First-principles data

At the PBE level, TaNbCN (P3m1) (-0.5% biaxial strain in the (0001) plane) shows a DOS near EF (about ±0.2 eV) of 0.398 states/eV per atom, a mean Fermi velocity ⟨vF⟩ of 4.530 10⁵ m/s, a strain energy of 1.283 meV/atom and a mean biaxial stress (tension positive) of -3.525 GPa. According to WC, a sheet of WVS4 (-3% biaxial strain in its plane) has a theoretical energy band gap of 0.00 eV. According to PBE, Ag2LaLi (P4/mmm, #123) has a DOS near EF (about ±0.2 eV) of 0.689 states/eV per atom, a mean Fermi velocity ⟨vF⟩ of 5.014 10⁵ m/s, a polycrystalline shear modulus in the Voigt-Reuss-Hill approximation of 15.32 GPa, a polycrystalline Young's modulus (Hill) of 40.71 GPa, a C11 of 71.40 GPa and a C12 of 17.63 GPa. According to PBEsol, HfSiGe2 (R3m, #160) (remark: doubtful) has a DOS near EF (about ±0.2 eV) of 0.332 states/eV per atom.